Simulation summary

r2SCAN-D4//rev-vdW-DF2 predicts that solid C24H43O5Sb (SMILES CC[O][Sb]12([O]C(C(C)(C)C)=CC(C(C)(C)C)=[O+]1)[O]C(C(C)(C)C)=C[C-](C(C)(C)C)[O]2) (molecular crystal, space group C2/c, 4 formula units per primitive cell, an ordered model of a disordered crystal) (remark: the same calculation in rev-vdW-DF2 missed its lab check on differences between like compounds) has a sublimation energy excluding zero-point and thermal contributions of 126.8 kJ mol⁻¹, a heat of sublimation at 298 K (approximated as static energy − 2RT) of 121.9 kJ mol⁻¹ and a change in D4 dispersion energy on sublimation (static, gas minus crystal) of 96.1 kJ mol⁻¹.

rev-vdW-DF2//r2SCAN+rVV10 predicts that the reaction Zr* + 4 F* + CH3COOH(g) → Zr vacancy + ZrF3(CH3COO)(g) + HF(g) at a top Zr atom (originally bonded to 6 F; already out on the surface, 6.4 Å from its lattice site) on fluorinated (-111) facet of m-ZrO2 carrying 18.0 F per square nanometre (in a rebuilt form of the surface, 1.33 nm² cell) (remark: r2SCAN+rVV10 missed its lab check on which materials etch; the surface has many rebuilt forms, and lower ones may exist; the surface is metastable, as it has a lower form) has a net reaction energy per atom removed of 2.18 eV.